orthorhombic ordered MgZnSn₀.₅Si₀.₅O₄ in Imm2 by HSE06 hybrid DFT (remark: doubtful: it includes the strain energy of another functional's geometry) → energy of mixing from Mg4SnSiO8 and Zn4SnSiO8 in the F-43m structure -2.968 meV/atom